First-principles data

PBE+U run on SrVO3 (strontium vanadium oxide) in Pm-3m, No. 221, fixed SrMoO3 cell finished: mean density of states in a window of roughly ±0.2 eV centred on E_F = 0.341 states/eV per atom, spin polarization near E_F = 100 %, largest local magnetic moment (spin contribution) = 1.128 Bohr magnetons
r2SCAN run on CoNi3Ge2Si2 in Pm, No. 6 finished: mean density of states in a window of roughly ±0.2 eV centred on E_F = 0.262 states/eV per atom
PBEsol run on InAsSTe2, sheet finished: mean density of states in a window of roughly ±0.2 eV centred on E_F = 0.155 states/eV per atom
PBE run on Al-V compound AlV in P-6m2, No. 187, under biaxial strain of +0.75% in the (0001) plane finished: mean density of states in a window of roughly ±0.2 eV centred on E_F = 0.702 states/eV per atom, strain energy E_s = 1.665 meV/atom, average of the two in-plane principal stresses (tension taken as positive) = 2.373 GPa
r2SCAN run on SrCaRu2O6 (strontium calcium ruthenium oxide) in Imm2, No. 44, ε_[100] = +2%, uniaxial finished: mean density of states in a window of roughly ±0.2 eV centred on E_F = 0.276 states/eV per atom, spin polarization near E_F = -99.75 %, largest local magnetic moment (spin contribution) = 1.456 Bohr magnetons
rev-vdW-DF2 run on NiZnO2 (nickel zinc oxide) in R-3m, No. 166, fixed SnZnO2 cell finished: mean density of states in a window of roughly ±0.2 eV centred on E_F = 0.497 states/eV per atom, spin polarization near E_F = -74.49 %, largest local magnetic moment (spin contribution) = 1.461 Bohr magnetons
LDA (VWN) run on Th-Au compound ThAu in Cmcm, No. 63 finished: mean density of states in a window of roughly ±0.2 eV centred on E_F = 1.099 states/eV per atom, average Fermi velocity = 3.155 10⁵ m/s
PBEsol run on B2 AgMg in Pm-3m, No. 221 finished: mean density of states in a window of roughly ±0.2 eV centred on E_F = 0.284 states/eV per atom, average Fermi velocity = 13.04 10⁵ m/s, Voigt–Reuss–Hill shear modulus = 36.27 GPa, Young's modulus (Voigt–Reuss–Hill average) = 93.62 GPa, elastic stiffness constant C11 = 95.75 GPa, elastic stiffness constant C12 = 63.95 GPa; vs lab value: C11 84 GPa (B2, single crystal, 298 K), C12 56.35 GPa (beta', single crystal, 300 K)
PBEsol run on CrCoNi2B4 (chromium cobalt nickel boride) in Pm, No. 6, under biaxial strain of -1.5% in the (001) plane finished: mean density of states in a window of roughly ±0.2 eV centred on E_F = 0.523 states/eV per atom, strain energy E_s = 4.440 meV/atom, average of the two in-plane principal stresses (tension taken as positive) = -5.920 GPa
r2SCAN run on Zr-V-Mn compound ZrVMn in Imma, No. 74 finished: mean density of states in a window of roughly ±0.2 eV centred on E_F = 0.731 states/eV per atom
SCAN run on W3GeSi5 in Fmm2, No. 42, at a pressure of 12 GPa (remark: doubtful: the average over energy may be far from the value at the Fermi level itself, and can even change the other way) finished: mean density of states in a window of roughly ±0.2 eV centred on E_F = 0.064 states/eV per atom
PBE run on L12 MnPt3 in Pm-3m, No. 221 finished: mean density of states in a window of roughly ±0.2 eV centred on E_F = 0.814 states/eV per atom, average Fermi velocity = 4.092 10⁵ m/s, spin polarization near E_F = 22.57 %, Voigt–Reuss–Hill shear modulus = 91.15 GPa, Young's modulus (Voigt–Reuss–Hill average) = 239.7 GPa, elastic stiffness constant C11 = 304.0 GPa